Within DD-PBE0 on HSE06 geometries, a Ge–Si defect pair (Ge(Si)–Si(i)) in diamond cubic Si (Fd-3m) (charge -1, spin 1/2, about Cs symmetry, nucleus: Si with 4 Si at 2.35 to 2.37 Å, 5.24 Å from the atom with the most spin, mean of 2 alike) (remark: probably depends on the cell's size; sensitive to the k-mesh) is found to have a net spin on the atom (in its Voronoi cell) of 0.017 electrons.